Computed values

r2SCAN+rVV10 run on short-circuited capacitor of tetragonal P4mm KNbO₃(001) with TiN(001) electrodes, 17 cation planes thick, ending in NbO2, rock-salt TiN strained to fit the film, abrupt single-domain model, at the interface that the polarization points toward (remark: not checked against measurements; the electrode is strained by up to 6.0%) finished: 2D density of Nb(film)···Ti(electrode) close contacts = 25.4 per nm², shortest distance from a film niobium atom to an electrode titanium atom = 2.88 Å, mean contact distance d(Nb_film–Ti_electrode) = 2.88 Å